Computed values

## gas-phase conversion of BCl3 to BCl2N(CH3)2 via protonolysis by HN(CH3)2 with release of HCl
ωB97M-V//ωB97X-D3(BJ) results
Eckart transmission coefficient for the highest-energy transition state at 100 °C: 1
Eckart transmission coefficient for the highest-energy transition state at 200 °C: 1
Eckart transmission coefficient for the highest-energy transition state at 300 °C: 1
Eckart transmission coefficient for the highest-energy transition state at 400 °C: 1

## bimolecular gas-phase addition step HCHO + MoO2Cl2 → Mo(HCOO)(OH)Cl2
ωB97M-V//ωB97X-D3(BJ) results
Eckart tunneling correction factor for the highest transition state on the singlet pathway at 100 °C: 22
Eckart tunneling correction factor for the highest transition state on the singlet pathway at 200 °C: 4.2
Eckart tunneling correction factor for the highest transition state on the singlet pathway at 300 °C: 2.4
Eckart tunneling correction factor for the highest transition state on the singlet pathway at 400 °C: 1.8

## the gas-phase silylation TiI4 + SiH4 → Ti(SiH3)I3 + HI
ωB97M-V//ωB97X-D3(BJ) results
Eckart transmission coefficient for the highest-energy transition state at 100 °C: 1.1
Eckart transmission coefficient for the highest-energy transition state at 200 °C: 1.1
Eckart transmission coefficient for the highest-energy transition state at 300 °C: 1.1
Eckart transmission coefficient for the highest-energy transition state at 400 °C: 1

## gas-phase protolysis Ru(C2H5)Cp(CO)2 + CH3CH(CH3)OH → Ru(CH3CH(CH3)O)Cp(CO)2 + C2H6
ωB97M-V//ωB97X-D3(BJ) results
Eckart transmission coefficient for the highest-energy transition state at 100 °C: 2
Eckart transmission coefficient for the highest-energy transition state at 200 °C: 1.5
Eckart transmission coefficient for the highest-energy transition state at 300 °C: 1.3
Eckart transmission coefficient for the highest-energy transition state at 400 °C: 1.2

## the gas-phase ligand exchange NbF5 + Al(CH3)3 → Nb(CH3)F4 + Al(CH3)2F
ωB97M-V//ωB97X-D3(BJ) results
Eckart transmission coefficient for the highest-energy transition state at 100 °C: 1
Eckart transmission coefficient for the highest-energy transition state at 200 °C: 1
Eckart transmission coefficient for the highest-energy transition state at 300 °C: 1
Eckart transmission coefficient for the highest-energy transition state at 400 °C: 1

## gas-phase silylation WH2Cp2 + SiH4 → WH(SiH3)Cp2 + H2
ωB97M-V//ωB97X-D3(BJ) results
Eckart transmission coefficient for the highest-energy transition state at 100 °C: 2.3
Eckart transmission coefficient for the highest-energy transition state at 200 °C: 1.6
Eckart transmission coefficient for the highest-energy transition state at 300 °C: 1.4
Eckart transmission coefficient for the highest-energy transition state at 400 °C: 1.3

## insertion channel of the gas-phase SiCl2 + GeCl4 reaction leading to GeCl3SiCl3
ωB97M-V//ωB97X-D3(BJ) results
Eckart transmission coefficient for the highest-energy transition state at 100 °C: 1
Eckart transmission coefficient for the highest-energy transition state at 200 °C: 1
Eckart transmission coefficient for the highest-energy transition state at 300 °C: 1
Eckart transmission coefficient for the highest-energy transition state at 400 °C: 1

## gas-phase reaction WF6 + Si(OH)2(OSiH3)2 → W(OSi(OH)(OSiH3)2)F5 + HF, second reactant: a molecular model of a geminal silanol; surface modeled: silica
ωB97M-V//ωB97X-D3(BJ) results
Eckart transmission coefficient for the highest-energy transition state at 100 °C: 1.1
Eckart transmission coefficient for the highest-energy transition state at 200 °C: 1.1
Eckart transmission coefficient for the highest-energy transition state at 300 °C: 1
Eckart transmission coefficient for the highest-energy transition state at 400 °C: 1

## the gas-phase oxidative addition Pt(CH2CHCH2)2 + H2 → PtH2(CH2CHCH2)2
ωB97M-V//ωB97X-D3(BJ) results
Eckart transmission coefficient for the highest-energy transition state at 100 °C: 1.3
Eckart transmission coefficient for the highest-energy transition state at 200 °C: 1.2
Eckart transmission coefficient for the highest-energy transition state at 300 °C: 1.1
Eckart transmission coefficient for the highest-energy transition state at 400 °C: 1.1

## the gas-phase protolysis WF6 + HN(CH3)2 → W(N(CH3)2)F5 + HF
ωB97M-V//ωB97X-D3(BJ) results
Eckart transmission coefficient for the highest-energy transition state at 100 °C: 1
Eckart transmission coefficient for the highest-energy transition state at 200 °C: 1
Eckart transmission coefficient for the highest-energy transition state at 300 °C: 1
Eckart transmission coefficient for the highest-energy transition state at 400 °C: 1

## gas-phase reaction WF6 + Si(NH2)4 → W(NHSi(NH2)3)F5 + HF, second reactant: a molecular model of an amino group; surface modeled: silicon nitride
ωB97M-V//ωB97X-D3(BJ) results
remark: another of the model's groups binds in the highest saddle, which may lie too low
Eckart transmission coefficient for the highest-energy transition state at 100 °C: 1.2
Eckart transmission coefficient for the highest-energy transition state at 200 °C: 1.1
Eckart transmission coefficient for the highest-energy transition state at 300 °C: 1.1
Eckart transmission coefficient for the highest-energy transition state at 400 °C: 1.1

## gas-phase reaction Ru(C2H5)Cp(CO)2 + SiCl(OSiH3)3 → RuCpCl(CO)2 + Si(OSiH3)3(CH2CH3), second reactant: a molecular model of a chloride; surface modeled: silica
ωB97M-V//ωB97X-D3(BJ) results
Eckart transmission coefficient for the highest-energy transition state at 100 °C: 1
Eckart transmission coefficient for the highest-energy transition state at 200 °C: 1
Eckart transmission coefficient for the highest-energy transition state at 300 °C: 1
Eckart transmission coefficient for the highest-energy transition state at 400 °C: 1